monoclinic WTa2HfC4 in #10
functional: MACE-MPA-0 (machine-learned potential)
remark: doubtful: the cell and its end members may not have kept one structure
excess enthalpy over a mechanical mixture of R-3m Ta3WC4 and R-3m Hf3WC4: -35.06 meV/atom

Hf3Ta3W2C8 in P2/m
functional: HISS+SOC
remark: doubtful: it includes the strain energy of another functional's geometry
excess enthalpy over a mechanical mixture of R-3m Ta3WC4 and R-3m Hf3WC4: -9.291 meV/atom